First-principles data

- trigonal Te (P3_221, #154), -0.8% strain applied along the [11-20] axis: GGA-PBEsol energy relative to the unstrained structure 0.323 meV/atom, uniaxial tensile stress (negative in compression) -0.276 GPa
- MnFe3Ni12 (P4/mmm, #123), +0.8% isotropic strain within the (001) plane: MEAM (force field) energy relative to the unstrained structure 1.187 meV/atom, half-trace of the in-plane stress tensor (compression negative) 2.089 GPa
- WSeTe, 2D form, ε_biax = +3% in plane: GGA-PBE energy relative to the unstrained structure 20.56 meV/atom, avg. in-plane σ_2D (tension > 0) 3.224 N/m
- SrTiO3 (P63/mmc), +3.6% biaxial strain in the (0001) plane, other dimensions held: rigid-ion Morse (force field) energy relative to the unstrained structure 31.98 meV/atom, half-trace of the in-plane stress tensor (compression negative) 10.41 GPa
- InGa2AlAs4 (P-4m2, #115), -3.6% strain applied along the [100] axis: PBE+D3(BJ) energy relative to the unstrained structure 10.57 meV/atom, uniaxial tensile stress (negative in compression) -3.808 GPa
- Ir5CoAl6 (Cmmm), -2% uniaxial strain along [100]: PET-OMat-S (machine-learned potential) energy relative to the unstrained structure 4.801 meV/atom, uniaxial tensile stress (negative in compression) -5.696 GPa
- ordered Zr0.25Ti0.75O2 (C222, #21), +1.2% isotropic strain within the (100) plane: PET-OMat-S (machine-learned potential) energy relative to the unstrained structure 2.150 meV/atom, half-trace of the in-plane stress tensor (compression negative) 2.295 GPa
- Hf5S6Se4 (P3m1), -2% biaxial strain in the (0001) plane: PBE+D3(BJ) energy relative to the unstrained structure 9.653 meV/atom, half-trace of the in-plane stress tensor (compression negative) -3.155 GPa
- Si2C3 (I-4m2), +1.2% uniaxial strain along [001]: CHGNet 0.3.0 (machine-learned potential) energy relative to the unstrained structure 0.670 meV/atom, uniaxial tensile stress (negative in compression) 1.870 GPa
- ThGa2 (P6/mmm), -1.5% biaxial strain in the (0001) plane: PET-OMat-S (machine-learned potential) energy relative to the unstrained structure 6.113 meV/atom, half-trace of the in-plane stress tensor (compression negative) -2.972 GPa
- α-NaVO3 (C2/c, #15), -0.5% isotropic strain within the (100) plane: GGA-PBEsol energy relative to the unstrained structure 0.196 meV/atom, half-trace of the in-plane stress tensor (compression negative) -0.281 GPa
- ordered Ge1.5Si1.5N4 (P-6, #174), +0.8% isotropic strain within the (11-20) plane: GGA-PBE energy relative to the unstrained structure 1.575 meV/atom, half-trace of the in-plane stress tensor (compression negative) 3.065 GPa
- GdScO3 (Pnma), +3% uniaxial strain along [100]: rigid-ion Morse (force field) energy relative to the unstrained structure 8.298 meV/atom, uniaxial tensile stress (negative in compression) 6.948 GPa
- cuprite Cu2O, +2.4% (001) biaxial strain, out-of-plane dimension fixed: RPBE energy relative to the unstrained structure 9.269 meV/atom, half-trace of the in-plane stress tensor (compression negative) 4.154 GPa
- BaSb2 (P2_1/m, #11), ε = +2.4% along [001], all other strain components zero: GGA-PBEsol energy relative to the unstrained structure 2.282 meV/atom, uniaxial tensile stress (negative in compression) 0.876 GPa
- cubic perovskite CsCdF3 (Pm-3m), +2% uniaxial strain along [110], other dimensions held: PET-MAD-S 1.6+D3(BJ) (machine-learned potential) energy relative to the unstrained structure 2.064 meV/atom, uniaxial tensile stress (negative in compression) 1.839 GPa
- orthorhombic tridymite (SiO2) (C222_1, #20), +1.5% strain applied along the [010] axis: Tersoff (force field) energy relative to the unstrained structure 1.025 meV/atom, uniaxial tensile stress (negative in compression) 1.428 GPa
- LiVO2 (I4_1/amd, #141), ε = +2.4% along [110], all other strain components zero: MACE-MPA-0 (machine-learned potential) energy relative to the unstrained structure 2.216 meV/atom, uniaxial tensile stress (negative in compression) 2.907 GPa
- Pb6S3SeTe2 (P2/m, #10), -1.5% isotropic strain within the (001) plane: PET-OMat-S (machine-learned potential) energy relative to the unstrained structure 2.424 meV/atom, half-trace of the in-plane stress tensor (compression negative) -0.839 GPa
- Cu2PbGeSe4 (I-4, #82), -4.5% isotropic strain within the (001) plane: PET-OMAD-S (machine-learned potential) energy relative to the unstrained structure 13.91 meV/atom, half-trace of the in-plane stress tensor (compression negative) -2.079 GPa
- SbGaSe2Te, 2D form, ε_biax = +1% in plane: GGA-PBEsol energy relative to the unstrained structure 1.261 meV/atom, avg. in-plane σ_2D (tension > 0) 0.916 N/m
- MnFeCo2Pt2Ni2 (P4/mmm, #123), -1.2% isotropic strain within the (001) plane: PET-OMat-S (machine-learned potential) energy relative to the unstrained structure 2.579 meV/atom, half-trace of the in-plane stress tensor (compression negative) -2.936 GPa
- Si3CGe2 (P3m1, #156), +3% (0001) biaxial strain, out-of-plane dimension fixed: MACE-MPA-0 (machine-learned potential) energy relative to the unstrained structure 15.05 meV/atom, half-trace of the in-plane stress tensor (compression negative) 4.303 GPa
- GeSi5 (C2/m, #12), +2.4% isotropic strain within the (100) plane: GGA-PBEsol energy relative to the unstrained structure 12.27 meV/atom, half-trace of the in-plane stress tensor (compression negative) 3.882 GPa
- alpha-Li2O, +1.2% isotropic strain within the (110) plane: HSE06+D3(BJ) (remark: doubtful: it includes the strain energy of another functional's geometry) energy relative to the unstrained structure 7.637 meV/atom
- CuNi3In2 (P-6m2), +0.5% biaxial strain in the (0001) plane: SevenNet-l3i5 (machine-learned potential) energy relative to the unstrained structure 0.536 meV/atom, half-trace of the in-plane stress tensor (compression negative) 1.072 GPa
- NaCuO (I4/mmm), +2% biaxial strain in the (001) plane: MACE-MPA-0 (machine-learned potential) energy relative to the unstrained structure 3.814 meV/atom, half-trace of the in-plane stress tensor (compression negative) 1.840 GPa
- ordered Si0.5Ge0.5 (P3m1, #156), ε = +1.5% along [0001], all other strain components zero: PW91 energy relative to the unstrained structure 2.695 meV/atom, uniaxial tensile stress (negative in compression) 2.570 GPa
- LaPt5 (P6/mmm), -1.6% uniaxial strain along [1-100]: GGA-PBEsol energy relative to the unstrained structure 3.183 meV/atom, uniaxial tensile stress (negative in compression) -3.462 GPa
- Ti2WRu3 (Cmmm, #65), ε = -1.5% along [100], all other strain components zero: PET-MAD-S 1.6 (machine-learned potential) energy relative to the unstrained structure 2.988 meV/atom, uniaxial tensile stress (negative in compression) -4.367 GPa
- ordered Hf0.8Zr0.2S2, 2D form, uniaxial strain ε_yy = +2%, y in-plane and ⊥ shortest lattice vector: PET-MAD-S 1.6 (machine-learned potential) energy relative to the unstrained structure 3.428 meV/atom, uniaxial membrane stress (negative in compression) 1.404 N/m
- Ga2Al2P3As (Pm, #6), +3.6% strain applied along the [100] axis: GFN1-xTB (tight binding) energy relative to the unstrained structure 8.258 meV/atom, uniaxial tensile stress (negative in compression) 3.363 GPa